LDA gives yttrium diboride (YB₂) (C2/m) (keeping the YC₂ lattice) a theoretical band gap of 0.00 eV. Measurements on unstrained YB2 (P6/mmm) find a band gap of 0 eV (metallic, no gap).
PET-MAD-S 1.6 (machine-learned potential) predicts that Mo₅Pt (Cmmm) has an incompressibility of 212 GPa.
r2SCAN gives Ta₂Pb (I4/mmm) (-3.6% biaxial strain parallel to (110)) a D(E) averaged from about 0.2 eV below to about 0.2 eV above EF of 0.337 states/eV per atom, a mean Fermi speed of 5.485 10⁵ m/s, a strain energy of 58.41 meV/atom and a half-trace of the in-plane stress tensor (compression negative) of -14.65 GPa.
r2SCAN+SOC gives Ti₂Mo₂N₃ (I4/mmm) a theoretical band gap of 0.00 eV.